DFT results

When aqueous [Hf(C6H6O7)(H2O)5]²⁺ (dodecahedral, singlet, ligand bound by 1 alcohol OH and 2 carboxyl O, protonated at carboxyl O and coordinated alcohol O; ligand, in any protonation state: citrate) is calculated with ωB97M-V/SMD//B3LYP-D4 with no outer waters, the WBI_min(Hf–O_carboxyl) is 0.54, the greatest Wiberg BO of any Hf–O(carboxy) bond is 0.59, the Wiberg bond order from Hf to the ligand's alcohol OH is 0.36, the WBI_min(Hf–OH2) is 0.35 and the WBI_max(Hf–OH₂) is 0.43.